Computed values

Task: estimate the DD-PBE0 on HSE06 geometries result for Ga on N's site in wurtzite GaN in P63mc (charge +2, spin 1, about C3v symmetry, nucleus: Ga with 4 Ga at 2.37 to 2.59 Å, part of the defect and with the most spin) (remark: the isotropic part lacks core polarization).
Answer: A_iso(⁶⁹Ga) -190 MHz and b(⁶⁹Ga) (axial hf term, A∥ = a + 2b) -76.0 MHz